Simulation summary

| compound | space group | case | method | remark | result |
|---|---|---|---|---|---|
| hydroxylated monoclinic ZrO2(001), with 7.5 bridging OH per nm² | - | O atom (in C4H13HfN2O; bonded to H and Hf, and to Zr of the surface) of the adsorbed product of the step O-Hf(NMe2)3* + H2O → O-Hf(NMe2)2(OH)* + HNMe2 (earlier: Hf(NMe2)4 binds at O-H and loses NMe2 as HNMe2), coverage 0.93 per nm² | HSE06 ΔSCF on r2SCAN+rVV10 geometries | not checked against measurements; the product may have lower forms | XPS chemical shift of O 1s vs. O bonded to 2 H in H2O(g) -3.16 eV |
| non-crystalline In–Ga–Zn oxide with [In]:[Ga]:[Zn] = 2:1:2 | - | O atom (neighbours Ga at 1.91 Å (which has 4 O), In at 2.20 Å (5 O), In at 2.30 Å (6 O), In at 2.50 Å (6 O); 2.46 Å from the defect) at an O vacancy holding one H (charge +1; as H on metal; the missing O was bonded to 2 In and 1 Ga; nearest metals In at 2.0 Å, Ga at 2.0 Å, In at 2.1 Å, Ga at 3.2 Å and Zn at 3.6 Å) | LAK ΔSCF on r2SCAN geometries | not checked against measurements; a learned potential made the glass; includes a lasting rearrangement of the glass; without the cell's charged background, about 0.2 eV higher per unit of positive charge | O 1s core-level binding energy shift relative to the O average in the defect-free film -0.04 eV |
| non-crystalline In–Ga–Zn oxide with [In]:[Ga]:[Zn] = 4:1:1 | - | O atom (neighbours Zn at 1.97 Å (which has 5 O), Ga at 1.97 Å (4 O), In at 2.19 Å (3 O), In at 2.22 Å (6 O); 3.6 Å from the defect) at an O vacancy (charge 0; the missing O was bonded to 3 In; nearest metals In at 1.5 Å, In at 2.3 Å, In at 2.8 Å, In at 3.8 Å and In at 3.9 Å) | LAK ΔSCF on r2SCAN geometries | not checked against measurements; a learned potential made the glass; includes a lasting rearrangement of the glass | O 1s core-level binding energy shift relative to the O average in the defect-free film -0.03 eV |
| Si(001) with an overlayer of Si4O5N2 | - | O atom (bonded to 2 Si at 1.65 to 1.67 Å with an angle of 170°; 1.4 Å from the defect's centre; 2.5 Å into the amorphous Si4O5N2 from the interface) at an O vacancy with added F (charge 0; spin moment 1 μB; 2.1 Å into the amorphous Si4O5N2 from the interface) in a stack | HSE06 ΔSCF | atoms' shifts narrowly missed their lab check; one small model of the interface; the mean of any spin-split line | O 1s BE shift vs. the same atom without the defect 0.17 eV |
| hexagonal lanthana | P-3m1, No. 164 | substitutional bismuth impurity at the lanthanum site (Bi(La)), charge -2, atom: O with 1 Bi at 2.48 Å and 5 La at 2.54 to 2.77 Å, 2.5 Å from the defect | PBEsol ΔSCF on r2SCAN geometries | such values missed their lab check; metastable, as the same atoms form a lower defect | O 1s core-level shift relative to the same site in the perfect crystal 0.08 eV; ΔEB(O 1s) relative to the perfect-crystal O site average -0.18 eV |
| non-crystalline In–Ga–Zn oxide with [In]:[Ga]:[Zn] = 1:1:4 | - | O atom (neighbours Ga at 1.87 Å (which has 4 O), Zn at 1.96 Å (4 O), In at 2.07 Å (4 O); 3.14 Å from the defect) at interstitial H (charge -1; as H on metal; nearest metals Zn at 1.9 Å, In at 1.9 Å, Zn at 2.2 Å, Zn at 2.5 Å and Zn at 3.2 Å) | LAK ΔSCF on r2SCAN geometries | not checked against measurements; a learned potential made the glass; usually not the lowest form at this charge; includes a lasting rearrangement of the glass; without the cell's charged background, about 0.2 eV higher per unit of positive charge | O 1s core-level binding energy shift relative to the O average in the defect-free film -0.09 eV |
| Al2O3 on InGaZnO4 (both amorphous) | - | O atom (bonded to 1 S at 1.71 Å, 1 Al at 1.84 Å and 1 In at 2.15 Å; bonded to the added S; at the interface) at an O vacancy with added S (charge +2; 0.7 Å into the amorphous InGaZnO4 from the interface) in a stack | HSE06 ΔSCF | atoms' shifts narrowly missed their lab check; one small model of the interface; includes a wider rearrangement of the stack; atoms move off their sites | O 1s BE shift vs. the same atom without the defect 2.45 eV |
| Rh(111) (clean surface) | - | O atom (bonded to H and C, and to Rh of the surface) of intact adsorbed tBuOH, coverage 1.01 per nm² | r2SCAN ΔSCF on r2SCAN+rVV10 geometries | not checked against measurements | core-level O 1s binding-energy shift (relative to O bonded to H and C in gaseous tBuOH, after adding the adsorbate-free surface's work function) -0.53 eV; initial-state part of the O 1s shift (relative to O bonded to H and C in gaseous tBuOH, after adding the adsorbate-free surface's work function) 2.50 eV; final-state (screening) part of the O 1s shift (relative to O bonded to H and C in gaseous tBuOH, after adding the adsorbate-free surface's work function) -3.03 eV |